Simulation summary

CeNBr (space group P4/nmm), H_i center; r2SCAN, against HSE06's band edges (remark: relaxed again to a c axis 13% longer than its try's); donor ionization energy 0.64 eV; distance of the deepest charge transition level from the closer band edge 0.64 eV; defect formation energy of interstitial hydrogen in the +1 charge state for E_F at the top of the valence band -0.54 eV
α-HgS, F_i center; r2SCAN+rVV10, against HSE06's band edges; donor ionization energy 1.44 eV; acceptor ionisation energy (E_A − E_V) 0.77 eV; distance of the deepest charge transition level from the closer band edge 0.77 eV
Ga2Se5 (space group C2/m), interstitial Cu; r2SCAN+rVV10, against HSE06's band edges; donor ionization energy 0.64 eV; acceptor ionisation energy (E_A − E_V) 1.22 eV; distance of the deepest charge transition level from the closer band edge 0.64 eV
AsS (space group Pbcn), Co_i center; r2SCAN+rVV10, against HSE06's band edges; donor ionization energy 0.85 eV; acceptor ionisation energy (E_A − E_V) 1.07 eV; distance of the deepest charge transition level from the closer band edge 0.36 eV
wolframite-type ScNbO4 (space group P2/c), Ge on Sc's site; r2SCAN, against HSE06's band edges; donor ionization energy 1.05 eV; acceptor ionisation energy (E_A − E_V) 4.08 eV; distance of the deepest charge transition level from the closer band edge 1.05 eV
GaCdSbTe (space group R3m), Ga_i center; a hydrogen-like model (on r2SCAN+rVV10's band mass) (remark: a hydrogen-like estimate); donor ionization energy 0.00 eV; distance of the deepest charge transition level from the closer band edge 0.00 eV
Ba2GeAs2 (space group P2_1/c), H_i center; r2SCAN, against HSE06's band edges; donor ionization energy 0.51 eV; distance of the deepest charge transition level from the closer band edge 0.40 eV; acceptor ionisation energy (E_A − E_V) 0.58 eV; defect formation energy of interstitial hydrogen in the +1 charge state for E_F at the top of the valence band 0.92 eV
Sb16Se21S3 (space group P-1), Ag_Sb center; r2SCAN+rVV10, against HSE06's band edges; donor ionization energy 1.00 eV; acceptor ionisation energy (E_A − E_V) 0.47 eV; distance of the deepest charge transition level from the closer band edge 0.50 eV